non-crystalline Ga-Zn oxide of metal composition Ga:Zn = 1:2, Zn atom (bonded to 4 O; 2.84 Å from the defect) at interstitial H (charge -1; as H on metal; nearest metals Zn at 1.6 Å, Zn at 1.8 Å, Zn at 2.8 Å, Zn at 3.2 Å and Ga at 3.3 Å); HSE06 on r²SCAN geometries (remark: such values missed their lab check; a learned potential made the glass; usually not the lowest form at this charge; includes a lasting rearrangement of the glass); quadrupole coupling C_Q of ⁶⁷Zn: 16.5 MHz
non-crystalline In-Zn oxide of metal composition In:Zn = 1:2, Zn atom (bonded to 4 O; to 5 O without the defect; 3.75 Å from the defect) at an O vacancy holding one H (charge -1; as H on metal; the missing O was bonded to 1 In and 3 Zn; nearest metals In at 1.9 Å, Zn at 1.9 Å, Zn at 2.3 Å, Zn at 2.4 Å and Zn at 3.6 Å); r2SCAN meta-GGA (remark: such values missed their lab check; a learned potential made the glass; it may ionize in a larger cell; metals trap two of the electrons, and in HSE06 such forms are almost never as stable as charge +1); quadrupole coupling C_Q of ⁶⁷Zn: 34.2 MHz; field-gradient asymmetry η: 0.33
a-InGaZnO4 (cooling rate 270 K/ps), Zn atom (bonded to 4 O; 3.84 Å from the defect) at an O vacancy (charge 0; the missing O was bonded to 2 In, 1 Ga and 1 Zn; nearest metals Ga at 1.6 Å, In at 1.9 Å, Zn at 2.0 Å, In at 2.3 Å and In at 3.6 Å); r2SCAN meta-GGA (remark: such values missed their lab check; a learned potential made the glass); quadrupole coupling C_Q of ⁶⁷Zn: 24.3 MHz; field-gradient asymmetry η: 0.46
non-crystalline Ga-Zn oxide of metal composition Ga:Zn = 1:5, Zn atom (neighbours O at 1.82, 1.89 and 1.95 Å; nearest metal Ga at 2.66 Å; 2.43 Å from the defect) at an O vacancy (charge +2; the missing O was bonded to 4 Zn; nearest metals Zn at 2.4 Å, Zn at 2.5 Å, Zn at 2.5 Å, Zn at 2.7 Å and Zn at 3.6 Å); LAK on r²SCAN geometries (remark: such values missed their lab check; a learned potential made the glass); quadrupole coupling C_Q of ⁶⁷Zn: 52.9 MHz; field-gradient asymmetry η: 0.60
amorphous multicomponent oxide with In, Ga and Zn cations in a mole ratio of 2:1:2, Zn atom (bonded to 4 O; 2.72 Å from the defect) at an O vacancy (charge +2; the missing O was bonded to 2 In and 2 Zn; nearest metals In at 2.4 Å, Zn at 2.7 Å, In at 2.8 Å, Zn at 3.2 Å and In at 3.6 Å); LAK on r²SCAN geometries (remark: such values missed their lab check; a learned potential made the glass; includes a lasting rearrangement of the glass); quadrupole coupling C_Q of ⁶⁷Zn: -33.7 MHz
non-crystalline In-Zn oxide of metal composition In:Zn = 1:5, Zn atom (bonded to 4 O at 1.93 to 2.05 Å) (the 2nd highest in coupling of 3 such), no defects, quench #2; HSE06 on r²SCAN geometries (remark: such values missed their lab check; a learned potential made the glass); quadrupole coupling C_Q of ⁶⁷Zn: 19.8 MHz
non-crystalline In-Zn oxide of metal composition In:Zn = 1:3, Zn atom (bonded to 4 O; 3.25 Å from the defect) at an O vacancy (charge 0; the missing O was bonded to 1 In and 3 Zn; nearest metals Zn at 1.6 Å, Zn at 1.8 Å, In at 1.9 Å, Zn at 3.1 Å and Zn at 3.2 Å); r2SCAN meta-GGA (remark: such values missed their lab check; a learned potential made the glass; it may ionize in a larger cell); quadrupole coupling C_Q of ⁶⁷Zn: 15.3 MHz; field-gradient asymmetry η: 0.47
amorphous In-Ga-Zn oxide (In:Ga:Zn = 1:1:4), Zn atom (bonded to 4 O; 2.47 Å from the defect) at an O vacancy (charge 0; the missing O was bonded to 1 In and 3 Zn; nearest metals Zn at 1.5 Å, Zn at 1.7 Å, In at 1.9 Å, Zn at 2.5 Å and Zn at 3.6 Å); r2SCAN meta-GGA (remark: such values missed their lab check; a learned potential made the glass); quadrupole coupling C_Q of ⁶⁷Zn: 28.2 MHz; field-gradient asymmetry η: 0.29